First-principles data

ZB GaAs, O at an interstitial site, charge 0, C1 symmetry by r2SCAN => length of the O–As bond at the defect center in a supercell of 64 lattice sites with single-k-point sampling 1.760 Å, net μ_spin 0 μ_B